Within HSE06 hybrid DFT, the (100) facet of Sr2HfS4 [Pbam, #55] (film thickness 14.6 Å) is found to have a computed band gap of 2.50 eV. Within DFT (PBEsol), a neutral Ti-on-S antisite (4-fold site) in a sheet of TiS3 (32-atom cell) (remark: doubtful: the moment doesn't fit the electron count, so bands are partly filled on this k-mesh) is found to have a net spin moment of the cell of 1.778 μB and a largest spin moment on one atom of 0.557 μB.